Computed values

Calculations on bis(tert-butylimido)bis(dimethylamido)molybdenum adsorbed on a full inhibitor layer of 3-hexyne (bound by hexyne → C6H9* + ½ H2; 2.8 per nm²), less one molecule per cell, on clean TiN (100) facet (1.78 nm² cell) with r2SCAN+rVV10 yield a closest approach of the molecule's H to any surface Ti atom of 2.68 angstrom, a Δz of the precursor's Mo from the undisturbed layer's top heavy atom, positive above it of 1.3 angstrom and a total Bader charge of the adsorbed molecule of -0.01 e.